{"formula": "NiAl", "sg": "Pm-3m", "case": "free-standing 1.82 nm thick (110) film, 9 atomic layers", "xc": "PBEsol on rescaled r2SCAN geometries", "electronic density of states at the Fermi energy, N(EF) [states/(eV atom)]": 0.443}
{"formula": "RhAl", "sg": "Pm-3m, no. 221", "case": "free-standing (110) nanofilm (thickness 1.47 nm), number of atomic layers N = 7", "xc": "PBEsol + non-self-consistent spin-orbit coupling on rescaled r2SCAN geometries", "electronic density of states at the Fermi energy, N(EF) [states/(eV atom)]": 0.275}
{"formula": "Al3Sc", "sg": "Pm-3m, no. 221", "case": "free-standing (100) nanofilm (thickness 0.61 nm), thickness 3 atomic layers, two Al-terminated surfaces, plus an ordered top-side N adlayer, areal density 6 at./nm²", "xc": "DFT (r2SCAN)", "Fermi-level DOS normalized per conductor atom [states/(eV atom)]": 0.359}
{"formula": "CoSi", "sg": "P213", "case": "free-standing 1.08 nm diameter [100] nanowire, 38 atoms per repeat, as Co19Si19", "xc": "PBEsol on rescaled r2SCAN geometries", "remark": "functionals differ widely on its moments", "electronic density of states at the Fermi energy, N(EF) [states/(eV atom)]": 0.645}
{"formula": "Ta", "sg": "Im-3m, no. 229", "case": "randomly distributed O interstitials, 6.0 defects per 100 lattice sites", "xc": "LDA on PBEsol geometries", "electronic density of states at the Fermi energy, N(EF) [states/(eV atom)]": 1.0}
{"formula": "non-crystalline ZrSi", "case": "amorphized by a melt-quench cycle", "xc": "LDA on PBEsol geometries", "remark": "a learned potential made the glass", "D(EF) [states/(eV atom)]": 0.54, "energy above the Cmcm crystal [eV/atom]": 0.340}
{"formula": "NiSi2", "sg": "Fm-3m, no. 225", "case": "free-standing (111) nanofilm (thickness 0.62 nm), 6 atomic planes, both surfaces ending in Si 0.78 Å above the adjacent Ni plane as cut", "xc": "DFT (r2SCAN)", "remark": "a slightly lower magnetic state may exist", "electronic density of states at the Fermi energy, N(EF) [states/(eV atom)]": 0.700}
{"formula": "WSi2", "sg": "I4/mmm", "case": "randomly placed interstitial C atoms, 5.8 per 100 lattice sites", "xc": "DFT-PBEsol", "remark": "the interstitials may not be on their most stable site", "electronic density of states at the Fermi energy, N(EF) [states/(eV atom)]": 0.15}
{"formula": "IrAl", "sg": "Pm-3m", "case": "free-standing 0.45 nm thick (100) film, 3 atomic layers, both faces Al-terminated", "xc": "RPBE on rescaled r2SCAN geometries", "electronic density of states at the Fermi energy, N(EF) [states/(eV atom)]": 0.687}
{"formula": "Al3Zr", "sg": "I4/mmm, no. 139", "case": "Zr randomly substituted for Al, D0_23 structure, 5.8 defects per 100 lattice sites, i.e. 8% of the Al sublattice", "xc": "DFT-PBEsol", "electronic density of states at the Fermi energy, N(EF) [states/(eV atom)]": 0.39}
{"formula": "Co", "sg": "P63/mmc", "case": "free-standing 0.43 nm thick (10-10) film, 4 atomic layers, both faces Co-terminated and cut 0.71 Å above the next layer", "xc": "DFT-PBEsol", "electronic density of states at the Fermi energy, N(EF) [states/(eV atom)]": 1.14}
{"formula": "Ru", "sg": "P63/mmc, no. 194", "case": "P randomly substituted for Ru, 3.1 defects per 100 lattice sites", "xc": "LDA on PBEsol geometries", "electronic density of states at the Fermi energy, N(EF) [states/(eV atom)]": 0.79}